Calculated properties

Calculations on In2SiTe6 (C2/c) with r2SCAN yield a magnetic moment of 0.00 μB per atom.
With r2SCAN+rVV10, we obtain for Zn2Sc2O5 (R3m) a magnetic moment of 0.00 μB per atom.
Calculations on Co7Ge8WTe8 (P1) with r2SCAN (remark: the magnetic order is undecided) yield a magnetic moment of 0.05 μB per atom.
Calculations on LaRh3 (Pm-3m) with r2SCAN yield a magnetic moment of 0.00 μB per atom.
With HSE06, we obtain for Mn2Ti3O8 (C2/m) a magnetic moment of 0.00 μB per atom.
With r2SCAN+rVV10, we obtain for GeI4 (P21/c) a magnetic moment of 0.00 μB per atom.
With r2SCAN, we obtain for PdCu2Se (Cmcm) a magnetic moment of 0.00 μB per atom.
Calculations on Ti2MoIn (Fm-3m) with r2SCAN yield a magnetic moment of 0.00 μB per atom.
With r2SCAN, we obtain for Na4Ge2Te5 (P-1) a magnetic moment of 0.00 μB per atom.
Calculations on ZrCoBi (F-43m) with r2SCANh yield a magnetic moment of 0.00 μB per atom.
Calculations on MoBe12 (I4/mmm) with r2SCAN yield a magnetic moment of 0.00 μB per atom.
With r2SCAN, we obtain for MgBe2As2 (P-3m1) a magnetic moment of 0.00 μB per atom.
Calculations on Y2GeO2 (I4/mmm) with r2SCAN+rVV10 yield a magnetic moment of 0.00 μB per atom.
Calculations on CePd2Ge2 (I4/mmm) with r2SCAN yield a magnetic moment of 0.00 μB per atom.
Calculations on Os5ZnGe4 (P4/mmm) with r2SCAN yield a magnetic moment of 0.00 μB per atom.
Calculations on Zr2Co12P7 (P-6) with r2SCAN yield a magnetic moment of 0.35 μB per atom.
With r2SCAN+rVV10, we obtain for thallous fluoride (Pbcm) a magnetic moment of 0.00 μB per atom.
With PBE0, we obtain for Ag2CuPO4 (P1) a magnetic moment of 0.00 μB per atom.
With r2SCAN, we obtain for GaCr(BO3)2 (R-3) a magnetic moment of 0.30 μB per atom.
With r2SCAN, we obtain for SrBi2O6 (P-31m) a magnetic moment of 0.00 μB per atom.
Calculations on SrCaCdP2 (Cmc21) with r2SCAN yield a magnetic moment of 0.00 μB per atom.
With r2SCAN, we obtain for IrPt7 (Fm-3m) a magnetic moment of 0.00 μB per atom.
Calculations on Cu3InO6 (C2/m) with r2SCAN yield a magnetic moment of 0.00 μB per atom.
With r2SCAN+rVV10, we obtain for AuScO2 (P63/mmc) a magnetic moment of 0.00 μB per atom.
With r2SCAN+rVV10, we obtain for La4Al2O9 (P21/c) a magnetic moment of 0.00 μB per atom.
With r2SCAN+rVV10, we obtain for AlSiTe3 (P-31m) a magnetic moment of 0.00 μB per atom.
Calculations on BaZn(CN2)2 (Pbca) with r2SCAN yield a magnetic moment of 0.00 μB per atom.
Calculations on Si2Te (Cmcm) with r2SCAN+D4 yield a magnetic moment of 0.00 μB per atom.
Calculations on YWC2 (Pnma) with PBEsol yield a magnetic moment of 0.00 μB per atom.
Calculations on KLa5Se8 (I-4) with r2SCAN+rVV10 yield a magnetic moment of 0.00 μB per atom.
With r2SCAN, we obtain for Ba4Sn4O11 (Amm2) a magnetic moment of 0.00 μB per atom.
With r2SCAN, we obtain for NaMnF4 (P21/c) (remark: the magnetic order is undecided) a magnetic moment of 0.67 μB per atom.